Computed values

Calculations on MeOH adsorbed on AlN(10-10), with one F on each top Al and one H on each top N (intact molecule, surface coverage 1.08 nm^-2) with HSE06-D3//r2SCAN+rVV10 (remark: not checked against measurements) yield an E_ads (negative for stable adsorption) of -0.74 eV.
With RPBE//rev-vdW-DF2, we obtain for NO on (0001)-oriented ruthenium with a preadsorbed MeCp density of 1.9 × 10¹⁴ cm⁻² (simulation cell of 1.59 nm² in the surface plane) (remark: the same calculation in rev-vdW-DF2 missed its lab check on clean surfaces) an adsorption energy (negative values indicate binding) of -2.23 eV.
Calculations on Ni(EtCp)2 adsorbed on Ni/Si-terminated NiSi(111) precovered with 3.9 I per nm² (simulation cell of 1.54 nm² in the surface plane) with optB88-vdW//rev-vdW-DF2 (remark: the same calculation in rev-vdW-DF2 missed its lab check on clean surfaces) yield an adsorption energy (negative values indicate binding) of -1.94 eV and an adsorption energy difference from the bare surface (positive if weaker) of 0.27 eV.
Calculations on ClF3 adsorbed on fluorinated bixbyite Y2O3(111) with 3.1 bridging F per nm² (intact molecule, surface coverage 0.52 nm^-2) with rev-vdW-DF2//r2SCAN+rVV10 (remark: not checked against measurements; at best metastable, as a reacted form is lower in r2SCAN+rVV10) yield an E_ads (negative for stable adsorption) of -2.06 eV.
With rev-vdW-DF2//r2SCAN+rVV10, we obtain for SiMe3F adsorbed on bare monoclinic HfO2(-111) (intact molecule, surface coverage 0.76 nm^-2) (remark: not checked against measurements; at best metastable, as a reacted form is lower in r2SCAN+rVV10) an E_ads (negative for stable adsorption) of -0.88 eV.
Calculations on TaF5 adsorbed on Si(100)-(2×1), with one Cl on each dimer atom (coverage 0.85 per nm², intact) with r2SCAN+rVV10 (remark: not checked against measurements; counts from the monomer, though the vapour can be largely dimers; at best metastable, as a reacted form is lower in r2SCAN+rVV10) yield an E_ads (negative for stable adsorption) of -0.34 eV.
With r2SCAN+rVV10//rev-vdW-DF2, we obtain for Co(acac)2 adsorbed on Si-terminated CoSi2(111) precovered with 5.4 Cl per nm² (1.49 nm² cell, acac: acetylacetonate) (remark: the same calculation in rev-vdW-DF2 missed its lab check on clean surfaces; may be bound too weakly, as this method favours another spin) an adsorption energy (negative values indicate binding) of -1.85 eV.
Calculations on SiH2I2 adsorbed on Si-terminated C54-TiSi2(111) precovered with 10.3 CH3 per nm² (1.36 nm² cell) with rev-vdW-DF2 (remark: this method missed its lab check on clean surfaces; the surface itself rearranges; the layer rearranges into a lower form than its reference; the layer has a lower arrangement that the search missed; may include a further rebuilding of the surface) yield an adsorption energy (negative values indicate binding) of -0.45 eV.